Simulation summary

formula, space group, method, lowest optical-branch frequency at the BZ center (negative for an imaginary mode) [cm⁻¹]
In2Al3P3Sb2, R3m, PET-OMAD-S (machine-learned potential), 31.78
lanthanum scandate, "P2_1/m, #11", PBEsol, 104.0
Mn4GeS8, "F-43m, #216", SevenNet-0 (machine-learned potential), 85.26
In2GaAlTe4, "C2, #5", PET-OMat-S (machine-learned potential), 16.61